{"formula": "GaAs", "sg": "P63mc", "case": "on the lattice of GaP", "lab value": "unstrained GaAs (zincblende, F-43m): band gap = 1.4 eV", "xc": "HSE06", "calculated Eg^dir [eV]": 1.819}
{"formula": "rhombohedral TiVO3", "sg": "R3c, #161", "case": "+2% biaxial strain parallel to (10-10), zero out-of-plane strain", "xc": "PET-OMat-S+D3(BJ) (machine-learned potential)", "energy difference ΔE with respect to the unstrained lattice [meV per atom]": 9.215, "mean in-plane stress σ∥ (positive = tensile) [GPa]": 6.699}
{"formula": "hexagonal TaMoB4", "sg": "P-6m2, #187", "xc": "PBEsol", "electronic density of states near the Fermi level (within about 0.4 eV) [states/eV per atom]": 0.245}
{"formula": "SrBiO2F", "case": "2D slab", "xc": "LAK", "conduction band minimum below the vacuum level [eV]": 2.90}